Task: estimate the SevenNet-0 (machine-learned potential) result for Ni7Pt3Fe4 [P4/mmm].
Answer: bulk modulus 199 GPa

Task: estimate the DFT (r2SCAN) result for the neutral point defect S_Se in Ge4S2SeTe [R3m] (calculated in a cell of 32 atoms).
Answer: mean outward shift of the defect site's first shell of neighbours -0.039 Å and largest shift of a host atom 0.066 Å

Q: What does PBEsol+DMFT give for a (10-11) film of In4AuNi2 (thickness ≈ 7 Å, indices referred to the ordered cell, Sn substituted for the outermost In)?
A: The largest lasting moment of a d shell in the paramagnet is 0.057 μB, the largest instantaneous moment of a d shell is 0.951 μB and the mass enhancement of the quasiparticles is 1.133.

Task: estimate the PET-MAD-S 1.6 (machine-learned potential) result for ordered PdIn0.5Ga0.5 [P4/mmm].
Answer: elastic constant C44 49.90 GPa, Poisson's ratio (Hill average) 0.385, longitudinal speed of sound in a polycrystal 3.984 km/s, transverse speed of sound in a polycrystal 1.723 km/s and elastic Debye temperature 230.0 K

Q: What does DFT (r2SCAN) give for the point defect Be_Si in ZrSiO4 [I41/amd] (25% Be-doped)?
A: The lattice constant a is 6.612 Å, the lattice constant c is 5.983 Å, the mean distance from the doped site to its 4 nearest neighbours is 1.622 Å and the change in volume per atom is -0.440 %.

Q: What does DFT (r2SCAN) give for a (0 0 1)-oriented CrSrO4 surface [I41/a] (film thickness 9.2 Å)?
A: The electron affinity is 4.57 eV.

Task: estimate the SCAN+rVV10 result for the neutral point defect Sc_Rh in Rh2ScSi [I4/mmm] (relative to the pure elements, supercell of 32 atoms) (remark: doubtful: it includes the strain energy of another functional's geometry).
Answer: formation energy 1.70 eV

Q: What does DFT (LDA) give for C substituting for N in Zr4N [Pm-3m] (1 in 8) (remark: doubtful: it includes the strain energy of another functional's geometry)?
A: The substitution energy is 3.11 eV.

Q: What does DFT (r2SCAN) give for Sc substituting for Zr (site 2 of 3) in Zr2S3 [R-3] (1 in 16)?
A: The substitution energy is -0.85 eV.

Q: What does LAK give for the neutral point defect O_i in SrN6 [Fddd] (supercell size: 56 atoms, chemical potential limit: N-rich) (remark: doubtful: it includes the strain energy of another functional's geometry)?
A: The formation energy is 0.88 eV.

Q: What does DFT (r2SCAN) give for a (110) film of Al3CuFe2 (slab thickness of about 8 Å)?
A: The magnetic moment is 0.76 μB/atom.

Q: What does r2SCAN+rVV10 give for the neutral point defect v_Co (next to 2 Al, 6 Co and 4 Ti) in Al3Co3Ti2 [P4mm] (calculated in a cell of 32 atoms)?
A: The density of states within about 0.4 eV of the Fermi level is 0.605 states/eV per atom.

Q: What does rMS-RPBEl give for Cr substituting for Fe (next to 4 Al, 6 Fe and 4 Si) in Fe3AlSi2 [P4/mmm] (1 in 12)?
A: The density of states within about 0.4 eV of the Fermi level is 0.357 states/eV per atom, the spin polarisation near the Fermi level is -10.95 %, the net spin moment of the cell is 3.091 μB and the largest spin moment on one atom is 2.277 μB.

Task: estimate the DFT (r2SCAN) result for a (1 0 1)-oriented ordered Ta0.1Nb0.9 surface [P4/mmm] (film thickness 6.4 Å).
Answer: mean distance to the nearest neighbour 2.723 Å, distance between the film's outermost nuclei 5.396 Å and shortest distance between two atoms 2.684 Å

Q: What does OFR2 give for the point defect In_Ga in GaSc3O [P63/mmc] (1 of 6 replaced) (remark: doubtful: it includes the strain energy of another functional's geometry)?
A: The substitution energy is 0.12 eV.

Q: What does BLYP give for the (100) surface of ZrPd6Au2 [C2/m] (16.8 Å film)?
A: The work function is 4.36 eV.

Task: estimate the DFT-PBEsol result for Pb substituting for Sb in AgCuSb [P4/nmm] (1 in 8).
Answer: density of states within about 0.4 eV of the Fermi level 0.309 states/eV per atom

Q: What does DFT-PBEsol give for Ba substituting for Rb in RbF2 [I4/mmm] (1 in 8)?
A: The density of states within about 0.4 eV of the Fermi level is 0.846 states/eV per atom.

Q: What does PET-OMat-S (machine-learned potential) give for the point defect Ru_Pt (site 1 of 3) in tetragonal AlPt3 [P4/mbm] (1 of 24 replaced)?
A: The substitution energy is 1.08 eV.

Q: What does DFT-PBEsol give for the neutral point defect v_Zn in Ga4Zn4Y3 [C2/m] (relative to the pure elements, supercell of 33 atoms)?
A: The formation energy is 1.26 eV.

Task: estimate the MACE-MPA-0+D3(BJ) (machine-learned potential) result for Sb substituting for Te (site 2 of 2) in Mo2SSe2Te [Cm] (1 in 4).
Answer: substitution energy 0.72 eV

Task: estimate the DFT-PBEsol result for Au8NbTi [P4/m].
Answer: energy of mixing from TiAu4 and NbAu4 in the I4/m structure 1.380 meV/atom, Poisson's ratio (Hill average) 0.404, longitudinal speed of sound in a polycrystal 3.696 km/s, transverse speed of sound in a polycrystal 1.484 km/s and elastic Debye temperature 195.6 K

Task: estimate the hybrid DFT (HSE06) result for In4ZnMgO8 [R3m].
Answer: formation energy -1.76 eV/atom

Task: estimate the DFT (r2SCAN) result for the (100) surface of YPt2Cu2 [I4/mmm] (7.5 Å film).
Answer: surface energy 1.55 J/m2

Task: estimate the DFT (LDA) result for BiAu2AgCa4 [R-3m] (remark: doubtful: it includes the strain energy of another functional's geometry).
Answer: formation energy -0.70 eV/atom

Task: estimate the DFT-PBEsol result for the (110) surface of MoPt2Cu [P4/mmm] (5.8 Å film).
Answer: density of states within about 0.2 eV of the Fermi level 0.707 states/eV per atom

Task: estimate the DFT (r2SCAN) result for the point defect Zr_Fe in rhombohedral FeBiO3 (1 of 8 replaced).
Answer: substitution energy -4.65 eV

Task: estimate the DFT-PBEsol result for the (001) surface of WPtAu [P4/nmm] (12.3 Å film).
Answer: density of states within about 0.2 eV of the Fermi level 0.340 states/eV per atom

Q: What does DFT-PBEsol give for Mg4Zr3TiO12 [P-1]?
A: The hole mass (harmonic mean over directions) is 0.856 m_e, the shear modulus (Hill average) is 91.45 GPa, the Young's modulus (Hill average) is 233.7 GPa, the highest zone-centre vibration of the computed cell is 748.8 cm⁻¹, the Poisson's ratio (Hill average) is 0.278 and the longitudinal speed of sound in a polycrystal is 8.020 km/s.

Q: What does DFT (r2SCAN) give for the point defect P_Se (site 2 of 2) in ordered ScSe0.75S0.25 [Cmmm] (1 of 12 replaced)?
A: The density of states within about 0.4 eV of the Fermi level is 0.502 states/eV per atom.

Task: estimate the HISS result for the neutral point defect v_Gd (site 1 of 4) in Gd2Ge2O7 [P1] (calculated in a cell of 44 atoms) (remark: doubtful).
Answer: computed widest gap near the Fermi level 2.788 eV, computed gap between filled and empty levels 0.689 eV, net spin moment of the cell 48 μB and largest spin moment on one atom 6.941 μB

Task: estimate the HISS result for the (10-11) surface of Pt2PdIn4 [R-3m] (3.6 Å film) (remark: doubtful: it includes the strain energy of another functional's geometry).
Answer: surface energy 0.79 J/m2